Sc2NiAg (space group P4/mmm) by r²SCAN -> shear modulus 35 GPa, E 94 GPa
orthorhombic CuHg2InS4 (space group Pmn2_1, #31), (110)-oriented surface by r²SCAN -> r2SCAN molecular adsorption energy of CH4 -0.09 eV
triclinic Ba8GaRh7F40 (space group P-1, #2) by r²SCAN -> shear modulus 29 GPa, E 74 GPa
orthorhombic CuHg2BS4 (space group Pmn2_1, #31) by r²SCAN -> magnetic moment per atom 0.00 μ_B/atom
orthorhombic Ba4CeTiO8 (space group Cmmm, #65) by r²SCAN -> volumetric mass density 6.04 g/cm^3, formation energy with respect to competing phases 22 meV atom⁻¹, cohesive energy 6.07 eV/atom
monoclinic Cd2ZnTe3 (space group Cc, #9), start: r²SCAN by G₀W₀@r2SCAN -> smallest direct quasiparticle gap from G0W0 on top of r2SCAN 2.00 eV, Eg,dir − Eg (G0W0 on r2SCAN) 0.00 eV
orthorhombic Al2Mo3O12 (space group Pbcn, #60) by an optimally tuned hybrid with spin-orbit coupling -> calculated bandgap energy 6.46 eV
wolframite-type ScTaO4 (space group P2/c) by r²SCAN -> hole polaron level depth (ε_pol − E_VBM) 1.75 eV, self-trapped hole (STH) binding energy 0.59 eV
wolframite-type InVO4 (space group P2/c), (11-1) surface by r2SCAN+rVV10 -> specific surface energy 1.02 J m⁻²
monoclinic Eu3(BO3)2 (space group C2/c, #15) by r²SCAN -> shear modulus 35 GPa, E 91 GPa
monoclinic Y5Ir2O12 (space group C2/m, #12), (11-1)-oriented surface by r2SCAN+rVV10 -> specific surface energy 1.49 J m⁻²
wurtzite-derived Mg2SbN3, V_{N}^0, N-rich chemical potentials by r²SCAN -> ΔEf 1.58 eV
Mg2SnSiAs4 (space group I-4) by r2SCAN+rVV10 -> shear modulus 28 GPa, E 73 GPa
monoclinic Zr5TiN6 (space group C2/m, #12), V_{N}^0, N-rich chemical potentials by r²SCAN -> ΔEf 3.44 eV
InAl2N3 (space group Cmc21) by r²SCAN -> high-frequency dielectric constant ε∞ (r2SCAN) 5.06
rhombohedral ordered In1.5Ga0.5O3 (space group R-3, #148) by G0W0 with the Bethe-Salpeter equation (from r2SCAN) (remark: estimated for the indirect exciton, with the direct one at 3.23 eV) -> calculated optical gap E_opt from G_0W_0 plus the Bethe-Salpeter equation 3.12 eV
wolframite InTaO4, gap: G0W0 by the Bethe-Salpeter equation (on r2SCAN's bands) -> lowest singlet exciton binding energy from the Bethe–Salpeter equation 0.736 eV, energy offset ΔE of the lowest optically bright exciton from the lowest singlet state 100 meV, energy of the first non-dark singlet exciton relative to the lowest singlet 100 meV, total oscillator strength of the first bright excitonic transition 0.17 per nm³, oscillator strength f of the lowest-energy bright exciton, maximized over light polarization 0.5 per nm³, E(S1) − E(T1) 131.5 meV
Ti2FeRu4RhB2 (space group P2/m) by r²SCAN -> volumetric mass density 9.13 g/cm^3, formation energy with respect to competing phases -18 meV atom⁻¹, cohesive energy 6.29 eV/atom, N(EF) 0.38 per eV per atom
monoclinic LaPr15I16O80 (space group C2, #5) by HSE (remark: 4f levels left out) -> calculated bandgap energy 3.13 eV
grossite CaAl4O7, (100)-oriented surface by the study of adsorption in HSE06+D4 (starting from r2SCAN's structures) -> energy of adsorption of hydrogen from D4-corrected HSE06 2.228 eV
trigonal Zr2TiN3 (space group P-3m1, #164), (10-12)-oriented surface by r²SCAN -> work function 2.29 eV
cubic Ti8ON7 (space group Fm-3m, #225) by r²SCAN -> volumetric mass density 5.41 g/cm^3, formation energy with respect to competing phases 2 meV atom⁻¹, cohesive energy 6.66 eV/atom, N(EF) 0.39 per eV per atom
rhombohedral GdGaF6 (space group R-3, #148) by r²SCAN (remark: the magnetic order is undecided) -> magnetic moment per atom 0.88 μ_B/atom
tetragonal Zr3Ru4Ga (space group P4/mmm, #123) by GGA-PBEsol -> volumetric mass density 9.68 g/cm^3, formation energy with respect to competing phases 23 meV atom⁻¹, N(EF) 0.25 per eV per atom